Hf5TiN6 in P2/m by r2SCAN -> lattice constant a 5.497 Å, b-axis length 3.176 Å, length of lattice vector c 7.761 Å
SrUO4 in R-3m by r2SCAN -> lattice constant a 3.921 Å, length of lattice vector c 18.55 Å; vs measured: a = 3.99, c = 18.37 Å
huntite (CaMg3C4O12), S_O defect (site 2 of 3), 1/24 substitution by HSE06 -> lattice constant a 9.630 Å, length of lattice vector c 7.980 Å, mean separation between the doped site and its nearest neighbour (NN) 1.686 Å, relative change in volume per atom 4.333 %
Sc4AlSeS2 in P2/m by r2SCAN -> lattice constant a 6.668 Å, b-axis length 3.674 Å, length of lattice vector c 6.696 Å, mass density 3.730 g/cm^3, mean nearest-neighbour distance 2.646 Å, Al–neighbour distance averaged over the 6 closest atoms 2.739 Å
Nb2In in I4/mmm, substitutional vanadium impurity at the niobium site, 1/18 substitution by r2SCAN -> lattice constant a 3.484 Å, length of lattice vector c 9.477 Å, average distance from the dopant site to its 14 nearest neighbors 3.093 Å, relative change in volume per atom -0.829 %
BaLaAgS3 in Cmcm, Cl_S defect (5-fold site), 1/18 substitution by r2SCAN -> lattice constant a 4.254 Å, b-axis length 13.85 Å, length of lattice vector c 10.81 Å, mean separation between the doped site and its nearest neighbour (NN) 2.760 Å, relative change in volume per atom 0.360 %
Mg3VO4 in Cmmm by r2SCAN -> lattice constant a 6.013 Å, b-axis length 8.486 Å, length of lattice vector c 2.966 Å
Co4Pd3 in P3m1, Cd_Pd defect (site 1 of 6), x_Cd = 16.7% by r2SCAN -> lattice constant a 2.670 Å, length of lattice vector c 29.75 Å, average distance from the dopant site to its 12 nearest neighbors 2.750 Å, relative change in volume per atom 2.501 %
Ba2IrO4 in I4/mmm, Lu_Ba defect, 1/10 substitution by r2SCAN -> lattice constant a 3.999 Å, length of lattice vector c 13.14 Å, average distance from the dopant site to its 9 nearest neighbors 2.523 Å, relative change in volume per atom -2.129 %
Hf3Ge2 in P4/mbm, In_Hf defect (4-fold site), 1/18 substitution by r2SCAN -> lattice constant a 7.118 Å, length of lattice vector c 3.701 Å, average distance from the dopant site to its 4 nearest neighbors 2.859 Å, relative change in volume per atom 0.062 %
ordered In0.5Ga0.5P0.5Sb0.5 in P3m1, Sn_P defect, 1/9 substitution by r2SCAN -> lattice constant a 4.259 Å, length of lattice vector c 7.054 Å, average distance from the dopant site to its 4 nearest neighbors 2.692 Å, relative change in volume per atom 1.781 %
CdSn5O6 in P1, Tl_Sn defect (site 3 of 5), 1/15 substitution by r2SCAN+D3(BJ) -> lattice constant a 5.404 Å, b-axis length 5.831 Å, length of lattice vector c 7.743 Å, average distance from the dopant site to its 4 nearest neighbors 2.538 Å, relative change in volume per atom 1.557 %